{"compound": "ordered Mg0.5Zn1.5La", "space_group": "P4/mmm, tetragonal", "method": "DFT (r2SCAN)", "E_f [eV per atom]": -0.23}
{"compound": "B2 VRu", "space_group": "Pm-3m", "system": "started as P4/mmm", "method": "DFT (PBEsol)", "E_f [eV per atom]": -0.22}
{"compound": "HfZnMgO4", "space_group": "Imma, orthorhombic", "method": "MACE-MPA-0 (machine-learned potential)", "E_f [eV per atom]": -2.81}
{"compound": "TiRuPt2Si5", "space_group": "P3m1", "method": "WC", "remark": "doubtful: it includes the strain energy of another functional's geometry", "E_f [eV per atom]": -0.57}
{"compound": "SnCuRhTi", "space_group": "F-43m, cubic", "method": "DFT (r2SCAN)", "E_f [eV per atom]": -0.48}
{"compound": "NaIrF6", "space_group": "R-3m", "method": "SevenNet-0 (machine-learned potential)", "E_f [eV per atom]": -1.81}
{"compound": "Hf2IrSi2", "space_group": "C2/m", "method": "TM", "remark": "doubtful: it includes the strain energy of another functional's geometry", "E_f [eV per atom]": -1.05}
{"compound": "Ag8TaZr", "space_group": "Cmmm, orthorhombic", "method": "WC", "remark": "doubtful: it includes the strain energy of another functional's geometry", "E_f [eV per atom]": 0.08}
{"compound": "Sn3C4Si3", "space_group": "Imm2", "method": "PET-OMAD-S (machine-learned potential)", "E_f [eV per atom]": 0.89}
{"compound": "ordered AlP0.25Sb0.75", "space_group": "R3m, rhombohedral", "method": "hybrid DFT (HSE06)", "remark": "doubtful: it includes the strain energy of another functional's geometry", "E_f [eV per atom]": -0.33}
{"compound": "AlRu3Mo4", "space_group": "Pmmm, orthorhombic", "method": "DFT (PBEsol)", "E_f [eV per atom]": 0.19}
{"compound": "PtSnSSe3", "space_group": "Pm, monoclinic", "method": "rVV10", "E_f [eV per atom]": -0.38}